DFT results

RuSn (Pm-3m), H(i)[0], 32-atom cell by DFT (r2SCAN) (remark: doubtful: the moment doesn't fit the electron count, so bands are partly filled on this k-mesh) → calculated occupied-unoccupied gap 0.000 eV
Ga15NiSb16 (I-43m) by DFT (LDA) (remark: doubtful: the moment doesn't fit the electron count, so bands are partly filled on this k-mesh) → calculated occupied-unoccupied gap 0.000 eV
ZnN6 (C2), V(N)[0] (site 6 of 8), 42-atom cell by r2SCAN+D3(BJ)-ATM → calculated occupied-unoccupied gap 1.333 eV
LaTlI, Sr(La) in a sheet, 1 in 8 by HISS → calculated occupied-unoccupied gap 0.000 eV